With r2SCAN+U+rVV10, we obtain for Ag15Co15Pt2InSbO38 in P3, No. 143 an energy of formation of -0.93 eV/atom. With r2SCAN, against HSE06's band edges, we obtain for a lithium-for-magnesium substitution in PbMg2SnO6 in R3, No. 146 a defect's acceptor level, above the valence-band top of 1.15 eV and a defect's deepest level, from the nearer band edge of 1.15 eV. With r2SCAN+rVV10, we obtain for the (041) surface of SrPb2Bi in Cmcm a work function of 3.71 eV. With r2SCAN+rVV10, we obtain for the TlNdP2S7 (110) surface in P2_1/c, No. 14 a surface energy of 0.32 J/m2.